First-principles data

crystal  symmetry  system  functional  result
monoclinic ordered Hf0.5Ti0.5O2  No. 12  (001) biaxial strain, ε = -1.6%  PBEsol  effective mass of electrons 0.81 mₑ
wurtzite Si0.5Ge0.5  No. 186  -  optB88-vdW  bulk modulus B0 71 GPa